Computed values

- orthorhombic MnCrO4 (manganese chromate) [No. 63]: r²SCAN+U formation energy -1.9 eV per atom
- tetragonal Cs5P2I [No. 140]: r²SCAN+rVV10 formation energy -0.8 eV per atom
- YFeC2 [Amm2]: r²SCAN formation energy -0.3 eV per atom
- triclinic V2Co2Ni5 [No. 2]: r²SCAN formation energy -0.1 eV per atom
- monoclinic Ca2GaSnN [No. 11]: r²SCAN formation energy -0.8 eV per atom
- hexagonal Ba2LaCu6 [No. 191]: r²SCAN formation energy 0.0 eV per atom
- triclinic K2SnTeSe2 [No. 2]: r²SCAN+rVV10 formation energy -0.9 eV per atom
- tetragonal MgGa [No. 88]: r²SCAN formation energy -0.2 eV per atom; vs lab value: formation enthalpy = -21.07 kJ/mol (derived from measured fusion and liquid mixing enthalpies, fusion and mixing calorimetry)